[r2SCAN] (110) B2 OsAl surface, d_slab = 12.7 Å: E_vac − EF = 4.93 eV